Calculated properties

AuSr$_2$P (space group No. 63) by DFT-PBEsol => average volume per atom 30.1 Å³/atom
Sb$_3$InO$_4$Se$_2$ (space group No. 38) by DFT-PBE => average volume per atom 18.1 Å³/atom